Calculated properties

Calculations on a Nb-for-Sn substitution in tetragonal rutile SnO₂ with r2SCAN with HSE06 band edges + a polaron self-interaction correction (remark: less sure for a partly filled d or f shell; the host's gap may be too narrow; this method missed its lab check) yield a donor level (+1/0) above Ev of 2.75 eV and a donor level (+1/0) below Ec of 0.10 eV.
With rev-vdW-DF2, we obtain for Mo-site vacancy in a freestanding trigonal-prismatic (2H) MoSe₂ monolayer (remark: such values missed their lab check) a double acceptor level (−1/−2) above Ev of 1.71 eV, a double acceptor level (−1/−2) below Ec of -0.22 eV and a vacuum-referenced (-1/-2) charge transition level of -3.82 eV.
With hybrid DFT (HSE06), we obtain for a Cr-for-Zn substitution in wurtzite ZnO (remark: less sure for a partly filled d or f shell; the host's gap may be too narrow; this method missed its lab check) a double donor level (+2/+1) above Ev of 1.49 eV and a double donor level (+2/+1) below Ec of 1.05 eV.
Calculations on an I-for-Se substitution in gamma-InSe (3a site, CN = 3 (In), d_avg = 2.65 Å) with DD-RSH-CAM + a hydrogenic model with r2SCAN's band mass (remark: this method missed its lab check) yield a donor level (+1/0) above Ev of 1.43 eV and a donor level (+1/0) below Ec of 0.02 eV.
Calculations on interstitial Cr in rhombohedral Sb2Te3 (space group R-3m) with hybrid DFT (HSE06) (remark: an unsure finite-size correction; a lower state may be missing; spin-orbit coupling matters here, and is left out; less sure for a partly filled d or f shell; a charge may not be stable; this method missed its lab check) yield a double donor level (+2/+1) above Ev of 0.13 eV and a double donor level (+2/+1) below Ec of 0.30 eV.
With r2SCAN with HSE06 band edges, we obtain for a B-for-O substitution in rhombohedral BaTiO₃ (space group R3m, no. 160) (remark: not converged with the cell's size; a charge may not be stable; the carriers may be the host's own; the host's gap is unsure) a triple acceptor level (−2/−3) above Ev of 3.66 eV and a triple acceptor level (−2/−3) below Ec of 0.29 eV.
With r2SCAN with HSE06 band edges, we obtain for interstitial Cr in β-Si3N4 (space group P63/m) (remark: a lower state may be missing; less sure for a partly filled d or f shell; the host's gap may be too narrow) a double donor level (+2/+1) above Ev of 1.77 eV, a double donor level (+2/+1) below Ec of 4.00 eV, a transition level (+1/−1) above Ev of 5.11 eV, a transition level (+1/−1) below Ec of 0.65 eV, a transition level (−1/−3) above Ev of 5.19 eV and a transition level (−1/−3) below Ec of 0.58 eV.
Calculations on Sb on Pb's site in Pb2ZrTiO6 (space group R3m) (on the 3a site with 9 O neighbours at a mean 2.77 Å) with hybrid DFT (HSE06) (remark: the host's gap is unsure; this method missed its lab check) yield a transition level (+3/+1) above Ev of 0.67 eV, a transition level (+3/+1) below Ec of 3.26 eV, a donor level (+1/0) above Ev of 3.30 eV and a donor level (+1/0) below Ec of 0.63 eV.
With DD-RSH-CAM, we obtain for an Y-for-Hf substitution in HfZrO₄ (space group Cmmm, no. 65) (remark: a lower state may be missing; the carriers may be the host's own; a charge may not be stable; this method missed its lab check) a donor level (+1/0) above Ev of 0.82 eV and a donor level (+1/0) below Ec of 5.63 eV.
Calculations on an As-for-Al substitution in GaAl₇N₈ (space group Cm, no. 8) (atomically ordered alloy, substitution at the 2a Wyckoff site, 4 neighbouring N atoms, average site–N distance 1.90 Å) with r2SCAN with HSE06 band edges (remark: a charge may not be stable; the host's gap may be too narrow) yield an acceptor level (0/−1) above Ev of 4.54 eV, an acceptor level (0/−1) below Ec of 0.69 eV, a double acceptor level (−1/−2) above Ev of 4.60 eV and a double acceptor level (−1/−2) below Ec of 0.63 eV.
Calculations on interstitial Ba in organosilicate glass (SiCOH) with a CH3/Si ratio of 2/3 (averaged over the lowest-energy site in each cell) with DD-PBE0 on r2SCAN geometries (remark: not checked against measurements; the glass is a bond-switching model) yield a transition level (+2/0) above Ev of 6.63 eV.
Calculations on amorphous indium zinc oxide (1:3 In:Zn) with one O replaced by N (at the oxygen position bound to zinc at 1.93, 2.02 and 2.03 Å and to indium at 2.11 Å before defect formation) with DFT (r2SCAN) (remark: a learned potential made the glass; not checked against measurements, and a related check on crystals missed; one site in one model) yield a transition level (+1/−1) above Ev of 0.47 eV.
Calculations on a S-for-C substitution in 4H-SiC (at the h site of C, total magnetic moment 1 μ_B for q = +1 and 0 μ_B for q = 0) with hybrid DFT (HSE06) yield a donor level (+1/0) above Ev of 2.77 eV and a donor level (+1/0) below Ec of 0.37 eV. Measurements on SiC (4H, P63mc) find a defect level below the conduction band of 275 meV, or 0.275 eV (for S, donor, shallower level, assigned to hexagonal site, Hall effect).
With HISS, we obtain for a Ga self-interstitial in wurtzite GaN (space group P6₃mc, no. 186) (net magnetization 1 μB (q = +2), 0 μB (q = +1)) (remark: this method missed its lab check) a double donor level (+2/+1) above Ev of 2.38 eV and a double donor level (+2/+1) below Ec of 1.68 eV.
Calculations on an extra Ru atom in hydrogenated amorphous silicon carbonitride (SiCN:H) with 21% H (mean over cells' lowest sites) with DFT (r2SCAN) (remark: not checked against measurements; the glass is a bond-switching model; the guest binds to a flaw of the glass in some cells; charge or spin leaves the guest in some cells; inside a band) yield a transition level (+4/+3) above Ev of -1.38 eV and a double donor level (+2/+1) above Ev of -0.23 eV.
With rev-vdW-DF2, we obtain for monolayer 1T-HfSe₂ (free-standing) containing O₂_Se (remark: depends on the cell's size; the same atoms are lower as another defect; one charge is never the lowest in HSE06 (negative U); such values missed their lab check) an acceptor level (0/−1) above Ev of 0.20 eV, an acceptor level (0/−1) below Ec of 0.36 eV and a vacuum-referenced (0/-1) charge transition level of -5.49 eV.